Simulation summary

ordered Sn0.5Ge0.5Bi2Se4 (C2/m) was studied in HSE06@PBE (remark: doubtful: the step to a band edge, which was taken from another method's bands, may not hold here), where its calculated energy band gap equals 0.53 eV.
ordered Cd0.5Zn0.5Te (P3m1) (uniaxial [11-20] strain of +1.5%, laterally clamped) was studied in PBE0@PBE, where its calculated energy band gap equals 2.20 eV.